{"compound": "wurtzite GaN", "space_group": "P63mc", "system": "Fe on Ga's site next to P on N's site, charge 0, spin 5/2, about C3v symmetry, nucleus: Ga with 3 N at 1.93 to 1.94 Å and 1 P at 2.22 Å, 3.69 Å from the atom with the most spin, mean of 3 alike", "method": "DD-PBE0 on HSE06 geometries", "remark": "the isotropic part lacks core polarization", "isotropic ⁶⁹Ga hyperfine coupling a [MHz]": 5.26, "axial ⁶⁹Ga hyperfine coupling b (A∥ = a + 2b) [MHz]": 1.45}
{"compound": "beta-Ga2O3", "space_group": "C2/m, no. 12", "system": "native O interstitial complexed with a Hf-for-Ga substitution (O_{i}–Hf_{Ga}), charge 0, spin 1/2, on the Ga site with 6 O at a mean 2.00 Å, about C1 symmetry, nucleus: Ga with 4 O at 1.83 to 1.89 Å, 2.37 Å from the atom with the most spin", "method": "r²SCAN on HSE06 geometries", "remark": "this charge is never the stable one; the isotropic part lacks core polarization; in a test radical the isotropic part was over 25% off the all-electron value", "isotropic ⁶⁹Ga hyperfine coupling a [MHz]": -40.6, "axial ⁶⁹Ga hyperfine coupling b (A∥ = a + 2b) [MHz]": -1.07}